compound; system; theory; remark; d(Ta–S) [angstrom]
gaseous TaS⁺; triplet, cation of: tantalum monosulfide; ωB97X-D3(BJ); a ground state's spin is unsure; 2.068